DFT results

When glaucochroite (CaMnSiO$_{4}$) is calculated with HSE, the enthalpy of formation is -2.81 eV/atom.
We ran r²SCAN+U on CaCu$_{2}$O$_{4}$ (space group I4$_{1}$/a) and found that its enthalpy of formation is -1.48 eV/atom.
Experiment gives Cu3As (phase not stated) a formation enthalpy of -2.8 kcal/mol (298 K). We ran r²SCAN on copper(I) arsenide (space group Pmmn) and found that its enthalpy of formation is 0.06 eV/atom.
When Rb2Pt(BrO3)6 (space group R-3) is calculated with r²SCAN, the enthalpy of formation is -0.17 eV/atom.
When ZrTiMo (space group Imma) is calculated with r²SCAN, the enthalpy of formation is -0.07 eV/atom.
We ran r²SCAN on Ca$_{5}$In$_{2}$Sb$_{6}$ (space group Pbam) and found that its enthalpy of formation is -0.94 eV/atom.
We ran r²SCAN on Ga$_{2}$Ti$_{7}$O$_{6}$ (space group C2/m) and found that its enthalpy of formation is -2.35 eV/atom.
When matlockite-type BaBrF (space group P4/nmm) is calculated with r²SCAN, the enthalpy of formation is -3.44 eV/atom.
When Ti$_{2}$WIn (space group Fm-3m) is calculated with r²SCAN+rVV10, the enthalpy of formation is -0.12 eV/atom.
We ran r²SCAN on Bi2ZnB2O7 (space group Pba2) and found that its enthalpy of formation is -1.94 eV/atom.
We ran r²SCAN+rVV10 on Sc$_{4}$InTe$_{6}$ (space group Cmcm) and found that its enthalpy of formation is -1.22 eV/atom.
When LiCu$_{47}$Sn$_{16}$ (space group Cm) is calculated with r²SCAN, the enthalpy of formation is 0.02 eV/atom.
When Hf$_{2}$ZrGe$_{2}$ (space group P4/mbm) is calculated with r²SCAN, the enthalpy of formation is -0.81 eV/atom.
We ran r²SCAN+rVV10 on YTiGe (space group I4/mmm) (no spin) and found that its enthalpy of formation is -0.75 eV/atom.
We ran B3LYP on ScAl$_{26}$P$_{27}$ (space group F-43m) and found that its enthalpy of formation is -0.96 eV/atom.
We ran HSE on CuIn2AsS2 (space group I-4m2) and found that its enthalpy of formation is -0.51 eV/atom.